compound; space group; case; method; remark; result; observed
La6 Li2 O26 Si6 Y2; P-1; -; r2SCAN meta-GGA; -; V/N 13.0 A^3/atom; -
N23 Ti21; P4/mmm; -; r2SCAN meta-GGA; -; "ρ_calc 5.18 g/cm^3; ΔE vs. competing phases 54 meV atom⁻¹; cohesive energy 6.58 eV atom⁻¹; density of states at the Fermi level 0.43 per eV per atom"; -
As2 La3 S1; Immm; (010) slab; r2SCAN meta-GGA; -; surface energy per unit area 0.65 J m⁻²; -
SrO (strontium oxide); P63/mmc; -; HSE06 hybrid DFT; -; calculated Eg 4.95 eV; SrO (Fm-3m): band gap = 5.8 eV
Ge1 O8 Ti3; P-4m2; -; r2SCAN+U; -; calculated Eg 2.58 eV; -
K1 Se6 Zr5; P-6m2; -; DFT (PBEsol); -; bulk modulus B 94 GPa; -
O8 Ta2 W1; Cmm2; -; r2SCAN meta-GGA; -; "shear modulus μ 114 GPa; Young's modulus (Y) 294 GPa"; -
Sr2ZrSiO6; Fm-3m; -; HSE06 hybrid DFT; -; "calculated smallest direct gap 5.43 eV; calculated energy gap including spin-orbit interaction 5.40 eV"; -
Ag1 In1 Mg2 S4; Cm; (100) slab; r2SCAN meta-GGA; may be polar; surface energy per unit area 0.58 J m⁻²; -
Ba2 O6 Sn1 Ti1; Fm-3m; K_Ba defect; the study of a defect (r2SCAN, against HSE06's band edges, with one trapped carrier's self-interaction removed); -; E_f(defect) at EF = (EV + EC)/2 for the most favorable chemical potentials -0.13 eV; -
N1 Na1 Te1 Zr1; P4/nmm; -; HSEsol; -; "calculated smallest direct gap 0.35 eV; calculated energy gap including spin-orbit interaction 0.08 eV; ρ_calc 4.64 g/cm^3; ΔE vs. competing phases 107 meV atom⁻¹"; -
Cu2 Se3 Sn1 Te1 Zn1; Cm; -; derived from HSE06, and from the study of doping limits (r2SCAN+rVV10, against HSE06's band edges); -; separation of the n-type and p-type Fermi-level pinning energies 0.41 eV; -
B2 Ta3; P4/mbm; (201) slab; r2SCAN meta-GGA; -; vacuum work function 4.45 eV; -
Ca1 Cs2 O2; Ibam; (010) slab; r2SCAN+rVV10; -; surface energy per unit area 0.39 J m⁻²; -
Al4 B12 Co26 Li1 Ni14 Pr1; R3m; -; RPBE; on (0001); "areal double-layer capacitance Cdl from DFT-RPBE 14.9 μF/cm²; DFT-RPBE potential of zero charge (pzc) -1.20 V"; -
In2 P4 S12 Sr1; P2; -; r2SCAN+rVV10; -; "shear modulus μ 13 GPa; Young's modulus (Y) 34 GPa"; -